{"compound": "MgSb2Se4", "space_group": "No. 12", "method": "r2SCAN+rVV10", "formation energy [eV per atom]": -0.63}
{"compound": "Pt5Ge", "space_group": "No. 12", "method": "DFT (r2SCAN)", "formation energy [eV per atom]": -0.13}